Simulation summary

With r²SCAN, we obtain for ZrTiAs (I4/mmm, #139) a density of states within about 0.4 eV of the Fermi level of 0.560 states/eV per atom, a shear modulus (Hill average) of 76.72 GPa, a Young's modulus (Hill average) of 195.6 GPa, an elastic constant C11 of 216.0 GPa, an elastic constant C12 of 124.8 GPa and an elastic constant C13 of 87.13 GPa.
With GGA-PBEsol, we obtain for a neutral H interstitial in Pd6CuZn2 (Fmmm) (27-atom cell) a density of states within about 0.4 eV of the Fermi level of 0.563 states/eV per atom.
With r²SCAN, we obtain for Ir_{Ti} in corundum-type dititanium trioxide (1 in 16) a density of states within about 0.4 eV of the Fermi level of 0.545 states/eV per atom.
With GGA-PBEsol, we obtain for Ga_{Zn} in Sr2PtZn (Amm2, #38) (1 in 6) a density of states within about 0.4 eV of the Fermi level of 0.568 states/eV per atom.